Within LAK on r2SCAN geometries, ZnO (P63mc) with Zr on 6.25% of the Zn sites (2.6×10²¹ cm⁻³) (periodic array of neutral dopants, at the undoped r2SCAN lattice, no spin-orbit coupling) (remark: not checked against measurements) is found to have a scattering potential of the dopant for conduction electrons (product of cell volume and r.m.s. matrix element, wave vector change 0.60 Å⁻¹, 1.05 eV from the band edge) of 19 eV Å³.